We ran HSE06-D3(BJ)//r2SCAN+rVV10 with a CCSD(T) cluster correction on the etch step (*Ge)GeCl3 → *GeCl + GeCl2(g) (GeCl2 leaving; once the site has reacted with 2 HCl) on (2×1)-reconstructed Ge(100) carrying one Cl on every dimer atom (simulation cell with a 1.28 nm² cross-section parallel to the surface) (remark: r2SCAN+rVV10 missed its lab check on barriers; includes the strain of a crowded layer) and found that its activation barrier is 1.16 eV and its reverse barrier (from the adsorbed products) is 1.01 eV.